Calculated properties

ScAgS2 (P3m1) by HSE06 hybrid DFT → formation energy -1.43 eV/atom
InNa2CsCl6 (R3) by r2SCAN meta-GGA → formation energy -1.85 eV/atom
WNb3 (Fm-3m) by PET-MAD-S 1.6 (machine-learned potential) → formation energy -0.01 eV/atom
VCdMgO4 (Cm) by DFT (PBEsol) → formation energy -2.00 eV/atom
Ti3Ni2Ga (P4/mmm) by HSE06 hybrid DFT → formation energy -0.36 eV/atom
TlGeSbCl6 (P312) by PET-OMat-S (machine-learned potential) → formation energy -1.08 eV/atom
ordered As0.5P0.5Bi2 (Cm) by r2SCAN+D3(BJ) → formation energy 0.09 eV/atom
HgTiSe2 (R3m) by r2SCAN meta-GGA → formation energy -0.97 eV/atom
TiBa2OS3 (Immm) by MS-PBEl → formation energy -2.14 eV/atom
ZnCuMo (P4mm) by r2SCAN+SOC → formation energy 0.12 eV/atom
Sc2B (P-3m1) by revTPSS (remark: doubtful: it includes the strain energy of another functional's geometry) → formation energy -0.01 eV/atom
Al2GaB2N5 (Imm2) by PET-OMat-S (machine-learned potential) → formation energy -0.94 eV/atom
SnCu2S3 (Imm2) by DFT (PBEsol) → formation energy -0.37 eV/atom; vs observed: SnCu2S3 (phase not stated): formation enthalpy = -263.79 kJ/mol (298 K, from measured reaction enthalpy plus reference data)
Al5In3P6Sb2 (R3m) by DFT-LDA (remark: doubtful: it includes the strain energy of another functional's geometry) → formation energy -0.29 eV/atom
V2TaZrGe2 (P4mm) by PET-OMAD-S (machine-learned potential) → formation energy -0.59 eV/atom
Sr2SiO4 (I4/mmm) by PBEsol+D3(BJ) (remark: doubtful: it includes the strain energy of another functional's geometry) → formation energy -3.04 eV/atom; vs observed: Sr2SiO4 (phase not stated): formation enthalpy = -2304.5 kJ/mol (298 K)